1. bare Cu(111) slab, Br atom (bonded to Al, and to 2 Cu of the surface) of intact adsorbed AlBr3, surface coverage 1.14 nm⁻²: r2SCAN ΔSCF on r2SCAN+rVV10 geometries (remark: not checked against measurements) chemical shift of the bromine 3d5/2 binding energy relative to bromine bonded to aluminum in AlBr3 vapour, corrected by adding the work function of the adsorbate-free surface -2.59 eV, initial-state contribution to the bromine 3d5/2 chemical shift from bromine bonded to aluminum in AlBr3 vapour, corrected by adding the adsorbate-free substrate's work function 0.35 eV, final-state effect on the Br 3d5/2 core-electron binding energy shift from Br bonded to Al in gaseous AlBr3, with energy scales aligned by adding the adsorbate-free surface's work function -2.94 eV
2. bare Ru(0001), Br atom (bonded to 3 Ru of the surface) of adsorbed atomic Br, coverage 0.99 per nm²: r2SCAN ΔSCF on r2SCAN+rVV10 geometries (remark: not checked against measurements) chemical shift of the bromine 3d5/2 binding energy relative to bromine bonded to hydrogen in HBr vapour, corrected by adding the work function of the adsorbate-free surface -3.02 eV, initial-state contribution to the bromine 3d5/2 chemical shift from bromine bonded to hydrogen in HBr vapour, corrected by adding the adsorbate-free substrate's work function 1.09 eV, final-state effect on the Br 3d5/2 core-electron binding energy shift from Br bonded to H in gaseous HBr, with energy scales aligned by adding the adsorbate-free surface's work function -4.11 eV
3. α-cristobalite SiO2 (101) with silanol number αOH = 4.9 nm⁻² (single silanols), Br atom (in Br2HHfO; bonded to Hf; one of 2 alike) of the adsorbed product of the step O-HfBr3* + H2O → O-HfBr2(OH)* + HBr (earlier: HfBr4 binds at O-H and loses Br as HBr), surface coverage 0.61 nm⁻²: r2SCAN ΔSCF on r2SCAN+rVV10 geometries (remark: not checked against measurements; the product may have lower forms) Br 3d5/2 XPS chemical shift referenced to the Br atom bonded to Hf in the free HfBr4 molecule -1.69 eV, initial-state term of ΔEB(Br 3d5/2) relative to Br attached to Hf in HfBr4 gas -1.30 eV, final-state contribution to the Br 3d5/2 core-level shift relative to Br bonded to Hf in gas-phase HfBr4 -0.39 eV
4. amorphous Al2O3 with 7.2 OH groups/nm², Br atom (bonded to Si; Br-Si 2.21 Å; one of 2 alike) of intact adsorbed SiBr4, surface coverage 0.90 nm⁻²: r2SCAN ΔSCF on r2SCAN+rVV10 geometries (remark: not checked against measurements; one small patch, and a learned potential made the glass; the surface is metastable, as it has a lower form; at best metastable, as a reacted form is lower) Br 3d5/2 XPS chemical shift referenced to the Br atom bonded to Si in the free SiBr4 molecule -1.93 eV, initial-state term of ΔEB(Br 3d5/2) relative to Br attached to Si in SiBr4 gas -1.14 eV, final-state contribution to the Br 3d5/2 core-level shift relative to Br bonded to Si in gas-phase SiBr4 -0.79 eV